According to a mean-field microkinetic model on r2SCAN+rVV10//rev-vdW-DF2 (worse than guessing on published processes), thermal atomic layer deposition of Mo on Mo(321) using Mo((CH3)3CN)2(N(CH3)2)2 followed by NH3 (doses: 10 Pa for 2 s then 100 Pa for 10 s, with 5 s purges) (remark: this model missed its lab check; every site acts as a step edge in the model; the model has no sink for the precursor's carbon, so any that stays limits growth; saturation is unsure, as dense layers rebuild the surface; no growth of Mo, with solid C favoured; that may be false, as this functional puts deposition too far uphill) has a net Mo atom uptake per ALD cycle at 100 °C of 0.00 atoms/nm².